Within a mean-field microkinetic model on r²SCAN+rVV10//rev-vdW-DF2 (worse than guessing on published processes), thermal ALD of ZrAl3 on Al-terminated D023-ZrAl3(110) from Zr(N(CH3)2)4, then AlI3, then H2 (doses: 10 Pa for 2 s then 100 Pa for 10 s then 100 Pa for 10 s, with 5 s purges) (remark: this model missed its lab check; growth from the precursor alone may be false; the model has no sink for the precursor's carbon, so any that stays limits growth; saturation is unsure, as dense layers rebuild the surface; no growth of ZrAl3, with solid AlN favoured; that may be false, as this functional puts deposition too far uphill) is found to have a net Al atom uptake per ALD cycle at 100 °C of -0.0081 atoms/nm² and a net Zr atom uptake per ALD cycle at 100 °C of 0.00 atoms/nm².